Compound & Symmetry & System & Functional & Result \\
\hline
Al2MoO6 & No. 136 & - & PBEsol & magnetic moment 0.00 μB/atom \\
Ta3Ir4Al2Sb3 & P-43m & - & evGW0 from r2SCAN & least direct gap by evGW0 1.02 eV \\
K2CoCr4O14·2H2O & No. 2 & - & r2SCAN+U & computed least direct gap 2.18 eV \\
RbTaNb2O8 & C2/c & (100) surface & band alignment in G0W0 (on r2SCAN's bands) & ionisation energy by G0W0 at the most stable face 4.75 eV; electron affinity by G0W0 -0.86 eV \\